compound & space group & theory & remark & result \\
\hline
Li$_3$MnO$_4$ & #31 & DFT (PBE) & - & maximum on-site magnetic moment 1.40 Bohr magnetons; μ$_{0M}$ 0.00 T; energy by which FM order is favored over the best competing order 0.0 meV per magnetic atom \\
Eu2Rh3IrAs4 & P-4m2 & r2SCAN meta-GGA & - & maximum on-site magnetic moment 6.88 Bohr magnetons; μ$_{0M}$ 0.00 T; spin polarization ratio at the Fermi energy (absolute value) 0.0 %; energy by which FM order is favored over the best competing order -27.2 meV per magnetic atom \\
Sc$_2$Fe & #139 & r2SCAN meta-GGA & the magnetic order is undecided & maximum on-site magnetic moment 0.37 Bohr magnetons; μ$_{0M}$ 0.00 T; spin polarization ratio at the Fermi energy (absolute value) 0.0 %; energy by which FM order is favored over the best competing order -3 meV per magnetic atom \\
NpBeB4 & Pbam & r2SCAN meta-GGA & the magnetic order is undecided & maximum on-site magnetic moment 2.84 Bohr magnetons; μ$_{0M}$ 0.64 T; spin polarization ratio at the Fermi energy (absolute value) 42 % \\
NaFe$_4$Nb$_3$O$_{12}$ & #1 & r²SCAN+U & - & maximum on-site magnetic moment 3.36 Bohr magnetons; μ$_{0M}$ 0.00 T; energy by which FM order is favored over the best competing order -50.7 meV per magnetic atom \\
KNiO$_2$ & #33 & r²SCAN+U & - & maximum on-site magnetic moment 1.80 Bohr magnetons; μ$_{0M}$ 0.00 T; energy by which FM order is favored over the best competing order -186 meV per magnetic atom \\
Ta$_7$V$_2$O$_9$ & #123 & DFT (PBE) & - & maximum on-site magnetic moment 0.64 Bohr magnetons; μ$_{0M}$ 0.08 T; spin polarization ratio at the Fermi energy (absolute value) 32 %; energy by which FM order is favored over the best competing order 0.0 meV per magnetic atom \\
O$_{3}$OsRb & P6$_{3}$/mmc & r2SCAN meta-GGA & - & maximum on-site magnetic moment 0.89 Bohr magnetons; μ$_{0M}$ 0.00 T; energy by which FM order is favored over the best competing order -120 meV per magnetic atom \\